Calculated properties

At the LDA level, In₃Ga₂P₃As₂ (#44) (+1.5% biaxial strain in the (010) plane, other dimensions held) shows a mean nearest-neighbour distance of 2.474 Å, a min. As–1NN distance of 2.458 Å and a largest As–ligand distance in the first coordination shell of 2.606 Å.

According to rev-vdW-DF2, Ge₄SSe₃ (#6) has an electron band mass of 0.23 m₀.